Computed values

Task: estimate the DFT-r2SCAN result for CoIn5 (I4/mcm).
Answer: largest magnetic moment from the spin density integrated over an atomic sphere 1.07 Bohr magnetons

Q: What does r2SCAN+rVV10 give for C18H28CuF2N4O6 (P-1)?
A: The avg. Bader charge (N) is -1.14 e, the avg. Bader charge (H) is 0.25 e, the avg. Bader charge (Cu) is 1.09 e, the avg. Bader charge (C) is 0.31 e, the avg. Bader charge (O) is -1.28 e and the avg. Bader charge (F) is -0.69 e.

Q: What does DFT-r2SCAN give for Rb6Au2S (Pnnm)?
A: The avg. Bader charge (Rb) is 0.60 e, the avg. Bader charge (Au) is -1.04 e and the avg. Bader charge (S) is -1.55 e.

Q: What does DFT-HSE06 give for Ra(H2S)(SH)2 (Pmc21)?
A: The calculated E_g^dir is 4.81 eV, the bandgap calculated with spin–orbit coupling (SOC) is 4.74 eV and the calculated lowest direct bandgap including spin-orbit interaction is 4.74 eV.